DFT results

NiPt2 [No. 225] was studied in DFT-PBEsol, where its calculated band gap equals 0.00 eV.